Calculated properties

Formula & Space group & Case & Method & Remark & Isotropic ⁷⁵As hyperfine coupling a [MHz] & Axial ⁷⁵As hyperfine coupling b (A∥ = a + 2b) [MHz] \\
\hline
zinc-blende GaAs & F-43m & Cr on Ga's site, charge 0, spin 3/2, about C3v symmetry, nucleus: As with 4 Ga at 2.45 Å, 6.25 Å from the atom with the most spin, mean of 3 alike & DD-PBE0 on HSE06 geometries & the isotropic part lacks core polarization & 8.74 & -0.14 \\